Calculated properties

orthorhombic AgYSrSe2S [Cmcm], temp. 300 K
functional: DFT-r2SCAN
lattice thermal conductivity within one 100 nm grain (a): 1.8 W/(m K)
lattice thermal conductivity within one 100 nm grain (b): 0.72 W/(m K)
lattice thermal conductivity within one 100 nm grain (c): 1.1 W/(m K)